Simulation summary

Q: What does HSE give for PdMg5 (P-62m)?
A: The calculated band gap is 0.00 eV.

Task: estimate the SOGGA result for BiSn2Cd2As3 (C2).
Answer: shear modulus (Hill average) 19.36 GPa, Young's modulus (Hill average) 51.12 GPa, Poisson's ratio (Hill average) 0.320, longitudinal speed of sound in a polycrystal 3.417 km/s, transverse speed of sound in a polycrystal 1.758 km/s and elastic Debye temperature 189.3 K